Within VASP (RPBE), Rh on Ir on Pt(111) is found to have a d-band center of -1.72 eV, a minimum energy change for swapping with a second-layer atom of -0.04 eV, an OH adsorption energy minus the scaling prediction of -0.20 eV and an overpotential for O₂ reduction of 1.42 V. The (10-14) facet of Ac2SnTe (space group #166) was studied in RPBE, where its E_ads(H) from RPBE equals 0.08 eV, its RPBE-calculated adsorption energy E_ads for CO equals -0.50 eV and its relative adsorption energy Ead(H) − Ead(CO) at the RPBE level equals 0.57 eV. The (110) facet of Lu3In5 (space group #63) was studied in DFT (PBE), where its surface energy equals 0.83 J m-2. Within r2SCAN meta-GGA, kyawthuite (BiSbO4) is found to have an EST (hole) of 0.41 eV and a single-particle level of the hole polaron measured from the VBM of 1.35 eV.